| formula | space group | measured | method | result |
|---|---|---|---|---|
| Rb2WO4 | C2/m | - | DFT-HSE06 | calculated least direct gap 6.41 eV |
| LiNbO3-type MgO3Sn | - | MgO3Sn (phase not stated): optical gap 3.38 eV (film, direct allowed, spray-deposited from 1:1 Mg:Sn solution, annealed at 500 C, Tauc plot) | r²SCANh | calculated least direct gap 4.27 eV; calculated band gap with spin-orbit coupling 4.14 eV; density 5.76 g/cm³; energy above competing phases 6 meV/atom |
| CaGa4O8Sr | Imm2 | - | DFT-HSE06 | calculated least direct gap 4.72 eV; calculated band gap with spin-orbit coupling 4.72 eV |
| trirutile Cr2O6W | - | - | DFT-HSE06 | calculated least direct gap 3.08 eV |
| CoCu2S4Sn | I-42m | - | DFT-HSE06 | calculated least direct gap 1.57 eV |
| BeKO4P | Pna21 | - | DFT-HSE06 | calculated least direct gap 7.21 eV |
| BaSnF6 | R-3 | - | DFT-HSE06 | calculated least direct gap 7.92 eV |
| CaCuInTe3 | Cm | - | r²SCAN+rVV10 | calculated least direct gap 0.90 eV |